Simulation summary

crystal & space group & case & theory & result \\
\hline
CdZnO$_2$ & Pmmm & at a pressure of 8 GPa & rVV10 & average DOS within approximately ±0.4 eV of the Fermi level 0.160 states/eV per atom \\
FrCs$_3$H$_4$O$_4$ & P1 & P1-type order, 40% pairs of dissimilar atoms & HSE06 hybrid DFT & density ρ 4.827 g/cc; average nearest-neighbor distance 1.657 Å; cell length a 7.758 Å; lattice parameter b 7.757 Å; lattice constant c 8.861 Å \\
ReNi$_4$ & I4/m & - & SevenNet-0 (machine-learned potential) & Hill-averaged shear modulus G$_H$ 58.26 GPa; polycrystalline Young's modulus (Hill) 162.0 GPa; elastic modulus C$_{11}$ 304.7 GPa; elastic modulus C$_{12}$ 209.0 GPa; elastic modulus C$_{13}$ 224.3 GPa; elastic modulus C$_{33}$ 291.1 GPa \\
Cd$_5$HgS$_3$Te$_3$ & Cm & -0.8% isotropic strain within the (001) plane & r2SCAN meta-GGA & hole eff. mass (directional harmonic avg.) 0.240 m_0; ΔE vs. the undeformed cell 0.889 meV/atom; avg. in-plane stress (+ = tension) -0.504 GPa \\